Computed values

When EuRu4P12 (Im-3) is calculated with r²SCAN, the volume is 15 A^3/atom.

When rhombohedral F₃Ge₂Li₇O₆ (R3̄) is calculated with r2SCANh, the calculated band gap Eg is 7.0 eV.

When orthorhombic Fe₄Ge₂Ho (Pnnm) is calculated with PBE, the incompressibility is 126 GPa.

We ran r²SCAN on monoclinic LaO₆PaRa₂ (P2₁/c) and found that its magnetic moment is 0.0 μB/atom.

When triclinic F₆Fe₅H₄O₄ (P1̄) is calculated with r2SCAN+U, the volume is 10 A^3/atom.

We ran r²SCAN on monoclinic Cd₃MgNaP₃ (P2₁/m) and found that its magnetic moment is 0.0 μB/atom.

We ran r2SCAN+rVV10 on trigonal NSZr₂ (P3̄m1) (remark: the magnetic order is undecided) and found that its largest local moment is 0.04 Bohr magnetons, its volume magnetization μ0M is 0.04 T, its absolute spin polarisation at the Fermi level is 10 % and its energy of the lowest non-ferromagnetic order relative to the ferromagnetic state is 0.3 meV per magnetic atom.

We ran r2SCAN fit to orders on cubic CdCr₂Te₄ (Fd3̄m) and found that its magnon band width W_mag (fit to spin configurations) is 95 meV, its Curie–Weiss temperature ΘCW from exchange parameters fitted to magnetic orderings is 350 K and its spin-wave stiffness constant from a fit to the energies of magnetic configurations is 84 meV Å².

We ran HSE06 on rhombohedral ClMg₂N (R3m) and found that its calculated minimum direct band gap is 3.20 eV.

We ran PBE on Heusler InPt₂Sc and found that its ρ is 12.71 g/cm^3, its cohesive energy per atom is 5.28 eV/atom and its N(EF) is 0.47 per eV per atom.

We ran PBE on CsB2F7 (Pba2) and found that its volume is 18 A^3/atom.

We ran r2SCAN+U on tetragonal F₆MoRb₂ (I4/mmm) and found that its volume is 18 A^3/atom.